Computed values

pristine W(110), reaction MoO2(acac)2 → C10H13MoO6* + H* (by C-H scission; MoO2(acac)2 = bis(acetylacetonato)dioxomolybdenum) at a full inhibitor layer of aniline (bound by aniline → C6H6N* + ½ H2; 2.0 per nm²), less one molecule per cell,, 1.48 nm² of surface per supercell by r2SCAN+rVV10 → Bader charge of the reacting W atom at the transition state 0.23 e, Bader charge of the reacting C atom at the transition state -0.16 e, Bader charge of the reacting H atom at the transition state -0.11 e